First-principles data

According to DFT-LDA, orthorhombic Ta₂ZrC₃ [Immm, no. 71] (remark: doubtful: it includes the strain energy of another functional's geometry) has a heat of formation of -0.77 eV/atom. At the WC level, tetragonal LaYSc₂O₆ [P4/mmm, no. 123] (remark: doubtful: it includes the strain energy of another functional's geometry) shows a heat of formation of -3.29 eV/atom.